DFT results

| Compound | Functional | Result |
|---|---|---|
| the gas-phase ligand exchange ScBr3 + SiH2Cl2 → ScHBr2 + SiHBrCl2 | ωB97X-D3(BJ) | Sc-Br distance (reacting bond in the first reactant) 2.41 Å; Sc-Br Mayer bond order (reacting bond in the first reactant) 1.12; Hirshfeld charge on the Sc in the first reactant 0.59 e; Si-H distance (reacting bond in the second reactant) 1.47 Å; Si-H Mayer bond order (reacting bond in the second reactant) 0.94; Hirshfeld charge on the Si in the second reactant 0.35 e |
| formation of Sc(SiBrF2)Br2 from ScBr3 and SiF2 via gas-phase insertion | ωB97X-D3(BJ) | Sc-Br distance (reacting bond in the first reactant) 2.41 Å; Sc-Br Mayer bond order (reacting bond in the first reactant) 1.12; Hirshfeld charge on the Sc in the first reactant 0.59 e |